compound, symmetry, case, method, result
C₁₆H₂₀FNO₂, P1, -, r²SCAN+rVV10, formation energy from the elements -0.22 eV atom⁻¹
AlCu₃Pd₄, I4/mmm, -, r2SCAN meta-GGA, cell volume per atom 13.3 A^3/atom
MgAg₇F₁₂, R-3, -, r2SCAN meta-GGA, average QTAIM charge of Ag 0.99 e; average QTAIM charge of Mg 1.78 e; average QTAIM charge of F -0.73 e
InIrLi₂, F-43m, -, r2SCAN meta-GGA, n(Ir 5d) per atom summed over filled states 8.4; centre of gravity of the occupied Ir 5d states with respect to the Fermi energy -1.90 eV; n(In 5s) per atom summed over filled states 1.3; centre of gravity of the occupied In 5s states with respect to the Fermi energy -6.04 eV; n(In 5p) per atom summed over filled states 2.4; centre of gravity of the occupied In 5p states with respect to the Fermi energy -2.78 eV
La₅Sb₃Br, P6₃/mcm, 121Sb Mössbauer spectrum, r²SCAN+rVV10, Sb Mössbauer isomer shift with respect to InSb 1.33 mm/s; signed quadrupole coupling constant (QCC) of Sb -2.39 mm/s; electric field gradient (EFG) V_zz at antimony nuclei 5.46 ×10²¹ V/m²; asymmetry parameter of the electric field gradient at Sb 0.17
C₂₄H₂₂CuN₄O₈, P-1, -, r²SCAN+rVV10, shortest H–O bond length 0.99 Å; shortest N–H bond length 1.02 Å; shortest H–C bond length 1.08 Å; shortest C–O bond length 1.22 Å; shortest N–C bond length 1.33 Å; first-neighbor distance r(C–C) 1.37 Å
NpSr₂K₃S₆, C2/m, 237Np Mössbauer spectrum, r²SCAN+rVV10, Np Mössbauer isomer shift with respect to NpAl₂ -20 mm/s
C₁₈H₁₅Cl₂N₃O₂, P-1, -, r²SCAN+rVV10 shifted to the HSE06 gap, long-wavelength index of refraction 1.78; optical permittivity ε_opt 3.17; optical constant n at 589 nm 1.83; static electronic birefringence 0.138; birefringence at 589 nm 0.148; Abbe number 20